## Ca3Pt7Cu2 (C2/m), neutral Cu-on-Ca antisite (16-fold site), 36-atom cell
r2SCAN results
density of states N(E) averaged over approximately E$_{F}$ ± 0.4 eV: 0.515 states/eV per atom

## MgHg3Te4 (R3m), Cd substituting for Hg (site 2 of 3), 8.33% Cd
HISS results
calculated maximum gap around the Fermi energy: 0.825 eV
calculated HOMO-LUMO gap: 0.825 eV

## SrRuRhP$_{2}$ (strontium ruthenium rhodium phosphide) (#119), (100)-oriented surface, 7.9 Å film
r²SCAN+SOC results
WF: 4.23 eV

## NbSeTe (#160)
rVV10 results
density of states N(E) averaged over approximately E$_{F}$ ± 0.2 eV: 1.050 states/eV per atom
Fermi-surface average of v$_{F}$: 1.991 10⁵ m/s
Hill shear modulus: 22.74 GPa
modulus of elasticity (Hill average): 57.76 GPa
stiffness matrix element C11: 114.3 GPa
stiffness matrix element C12: 37.37 GPa